* amorphous Hf16.67Si16.67O66.67 (at.%), substitutional nickel impurity at the silicon site, mean over sites: hybrid DFT (HSE06) (remark: this method missed its lab check; a learned potential made the glass) vertical trap level above the valence band edge for q = -2 → -1 1.39 eV, unrelaxed charge transition level, energy below E_CBM, -2 → -1 in the -2 geometry 4.55 eV, vertical trap level above the valence band edge for q = -3 → -2 3.74 eV, unrelaxed charge transition level, energy below E_CBM, -3 → -2 in the -3 geometry 2.20 eV
* amorphous Si3N4, interstitial C, mean over sites: hybrid DFT (HSE06) (remark: this method missed its lab check in oxides; a learned potential made the glass) vertical trap level above the valence band edge for q = +2 → +1 2.86 eV, unrelaxed charge transition level, energy below E_CBM, +2 → +1 in the +2 geometry 1.37 eV, vertical trap level above the valence band edge for q = +1 → 0 2.72 eV, unrelaxed charge transition level, energy below E_CBM, +1 → 0 in the +1 geometry 1.50 eV, vertical trap level above the valence band edge for q = 0 → +1 0.15 eV, unrelaxed charge transition level, energy below E_CBM, 0 → +1 in the 0 geometry 4.01 eV
* amorphous Hf33.33O66.67 (at.%), substitutional palladium impurity at the hafnium site, mean over sites: hybrid DFT (HSE06) (remark: this method missed its lab check; a learned potential made the glass) vertical trap level above the valence band edge for q = -1 → -2 3.43 eV, unrelaxed charge transition level, energy below E_CBM, -1 → -2 in the -1 geometry 2.19 eV, vertical trap level above the valence band edge for q = -2 → -1 0.68 eV, unrelaxed charge transition level, energy below E_CBM, -2 → -1 in the -2 geometry 4.94 eV, vertical trap level above the valence band edge for q = -2 → -3 5.11 eV, unrelaxed charge transition level, energy below E_CBM, -2 → -3 in the -2 geometry 0.50 eV
* amorphous Ge33.33O66.67 (at.%), substitutional carbon impurity at the oxygen site, mean over sites: hybrid DFT (HSE06) (remark: this method missed its lab check; a learned potential made the glass; only 3 of 6 sites gave a value) vertical trap level above the valence band edge for q = +1 → 0 5.10 eV, unrelaxed charge transition level, energy below E_CBM, +1 → 0 in the +1 geometry 0.15 eV
* amorphous Y2O3, interstitial Ni, mean over sites: hybrid DFT (HSE06) (remark: this method missed its lab check; a learned potential made the glass; only 1 of 5 sites gave a value) vertical trap level above the valence band edge for q = +4 → +3 0.85 eV, unrelaxed charge transition level, energy below E_CBM, +4 → +3 in the +4 geometry 4.37 eV
* amorphous La20Al20O60 (at.%), silver at an interstitial site, mean over sites: hybrid DFT (HSE06) (remark: this method missed its lab check; a learned potential made the glass) vertical trap level above the valence band edge for q = +3 → +2 2.88 eV, unrelaxed charge transition level, energy below E_CBM, +3 → +2 in the +3 geometry 2.40 eV
* amorphous Si36.36N18.18O45.45 (at.%), substitutional chlorine impurity at the nitrogen site, mean over sites: hybrid DFT (HSE06) (remark: this method missed its lab check in oxides; a learned potential made the glass; HSE06 spreads holes too much in silica; only 2 of 6 sites gave a value) vertical trap level above the valence band edge for q = +1 → +2 -0.80 eV, unrelaxed charge transition level, energy below E_CBM, +1 → +2 in the +1 geometry 6.31 eV, vertical trap level above the valence band edge for q = +1 → 0 3.53 eV, unrelaxed charge transition level, energy below E_CBM, +1 → 0 in the +1 geometry 1.98 eV
* amorphous La2O3, C on La's site, mean over sites: hybrid DFT (HSE06) (remark: this method missed its lab check; a learned potential made the glass) vertical trap level above the valence band edge for q = 0 → +1 1.38 eV, unrelaxed charge transition level, energy below E_CBM, 0 → +1 in the 0 geometry 3.42 eV, vertical trap level above the valence band edge for q = -1 → 0 0.27 eV, unrelaxed charge transition level, energy below E_CBM, -1 → 0 in the -1 geometry 4.48 eV
* amorphous Si33.33O66.67 (at.%), substitutional zinc impurity at the silicon site, mean over sites: hybrid DFT (HSE06) (remark: this method missed its lab check; a learned potential made the glass; HSE06 spreads holes too much in silica; often inside a band) vertical trap level above the valence band edge for q = 0 → -1 7.99 eV, unrelaxed charge transition level, energy below E_CBM, 0 → -1 in the 0 geometry -0.50 eV